compound & space group & system & method & remark & isotropic ¹⁷⁷Hf hyperfine coupling a [MHz] & axial ¹⁷⁷Hf hyperfine coupling b (A∥ = a + 2b) [MHz] \\
\hline
HfZrO$_{4}$ & Pc & S on the O site, polar orthorhombic phase, Hf and Zr in alternate (001) planes, charge +1, spin 1/2, on the O site with 2 Hf and 1 Zr at a mean 2.11 Å, about C1 symmetry, nucleus: Hf with 6 O at 2.03 to 2.25 Å and 1 S at 2.37 Å, 2.37 Å from the atom with the most spin & PBEsol on HSE06 geometries & this charge is never the stable one; the isotropic part lacks core polarization & -10.8 & -0.52 \\
monoclinic HfO$_{2}$ & P2$_{1}$/c & Be on the Hf site, charge -1, spin 1/2, about C1 symmetry, nucleus: Hf with 7 O at 2.03 to 2.20 Å, 2.19 Å from the atom with the most spin & DD-PBE0 on HSE06 geometries & this charge is never the stable one; the isotropic part lacks core polarization & -22.1 & -0.76 \\
tetragonal HfSiO$_{4}$ & I4$_{1}$/amd & P on the Si site neighboring P on the Si site, charge -1, spin 1/2, about C1 symmetry, nucleus: Hf with 8 O at 2.11 to 2.34 Å, 3.78 Å from the atom with the most spin & PBEsol on HSE06 geometries & this charge is never the stable one; the isotropic part lacks core polarization & 14.2 & 1.45 \\
θ-Al$_{2}$O$_{3}$ & C2/m & Mg on the Al site neighboring Hf on the Al site, charge +1, spin 1/2, on the Al site with 6 O at a mean 1.93 Å and the Al site with 6 O at a mean 1.93 Å, about C1 symmetry, nucleus: Hf with 6 O at 1.96 to 2.16 Å, part of the defect, 4.69 Å from the atom with the most spin & DD-PBE0 on HSE06 geometries & HSE06, which gave the structure, may spread the hole too far; the isotropic part lacks core polarization & -0.08 & 0.03 \\
beta-Si$_{3}$N$_{4}$ & - & Hf on the Si site neighboring C on the Si site, charge -1, spin 1/2, about Cs symmetry, nucleus: Hf with 5 N at 2.01 to 2.30 Å, part of the defect, 2.97 Å from the atom with the most spin & PBEsol on HSE06 geometries & the isotropic part lacks core polarization & 49.7 & -1.07 \\